DFT results

Calculations on cubic RbAgF3 in Pm-3m, no. 221 with DFT-LDA yield a lowest optical phonon at the zone centre (negative if imaginary) of 75.56 cm⁻¹.
With MACE-MPA-0 (machine-learned potential), we obtain for tetragonal Cs2SbCl6 in I41/amd, no. 141 ((100) plane strained biaxially by -4.5%, remaining dimensions unchanged) an energy relative to the unstrained cell of 7.856 meV/atom and a mean in-plane stress, positive in tension of -0.878 GPa.
Calculations on Pt3Cd3In2 in Pmm2 with DFT (PBEsol) yield a density of 13.31 g/cm³, a mean distance to the nearest neighbour of 2.851 Å, a lattice constant a of 4.535 Å, a lattice constant b of 5.894 Å, a lattice constant c of 5.378 Å and a mean distance from the In site to its first shell of neighbours of 2.891 Å.
Calculations on tetragonal Ag2CuTi in P4/mmm, no. 123 (under an applied pressure of 16 GPa) with r2SCAN meta-GGA yield a net moment of 0.5 μB/atom.
With DFT (PBEsol), we obtain for orthorhombic LiLaPbP2 in Pmmm, no. 47 an energy of formation of -0.8 eV/atom.
With B3LYP+D3(BJ), we obtain for rhombohedral Mg2TiGeO6 in R3, no. 146 a calculated band gap of 5.1 eV.
With DFT (PBE), we obtain for tetragonal Au2TiMoO6 in P4/mmm, no. 123 (with the lattice vectors of Ag2TiMoO6) (remark: doubtful) a density of states within about 0.2 eV of the Fermi level of 0.221 states/eV per atom.
Calculations on monoclinic ZrCl4 (zirconium tetrachloride) in C2/c, no. 15 with RPBE yield a calculated band gap of 3.5 eV.